At the HSE06 level, KLiBaZnF6 (F-43m) shows a calculated band gap of 8.29 eV.
At the HSE06 level, BaCd2O3 (Pmmn) shows a calculated band gap of 1.81 eV.